DFT results

| crystal | symmetry | case | theory | remark | result |
|---|---|---|---|---|---|
| c-boron nitride | - | La dopant on a B site (La_B), using elemental reference phases for the atomic chemical potentials | rev-vdW-DF2 with HSE06 band edges | not converged with the cell's size; not checked against measurements | formation energy with the Fermi level at midgap 13.91 eV; equilibrium charge state for a mid-gap Fermi level 0.00 e |
| amorphous In-Ga oxide (In:Ga = 2:1) | - | In atom (bonded to 5 O; to 6 O without the defect; 3.62 Å from the defect) at an O vacancy (charge 0; the missing O was bonded to 1 In and 2 Ga; nearest metals Ga at 2.0 Å, In at 2.1 Å, Ga at 2.3 Å, In at 2.4 Å and In at 3.2 Å) | LAK on r2SCAN geometries | such values missed their lab check, which had only other elements; a learned potential made the glass | ¹¹⁵In NQCC (C_Q) 305 MHz |
| α-quartz silica | P3_221, trigonal | C dopant on an O site next to a Ge dopant on a Si site (C_O–Ge_Si), charge state -2 | DFT-r2SCAN | - | Bader charge of one O atom 3.1 Å from the defect center -1.48 e; Bader charge of one Si atom 3.2 Å from the defect center 3.24 e; Bader charge of one O atom 3.3 Å from the defect center -1.64 e; q_Bader(O) for one atom at 3.8 Å from the defect center (3rd highest in value of 3 site types there) -1.64 e; q_Bader(O) for one atom at 3.8 Å from the defect center (2nd highest in value of 3 site types there) -1.56 e; Bader charge of one O atom 3.8 Å from the defect center (highest of 3 distinct values at that distance) -1.48 e |
| (111)-oriented rock-salt MgO/BeO superlattice | - | stress-free C2/m phase, 5/1 cation-plane repeat, referred to the pseudocubic cell with a ≤ b ≤ c | DFT (LDA) | not checked against measurements | lattice parameter a 3.889 Å; b-axis length 4.231 Å; c lattice parameter 4.264 Å; volume per formula unit 17.51 Å3; largest cell-angle deviation Δθ_max from 90° 2.3 deg |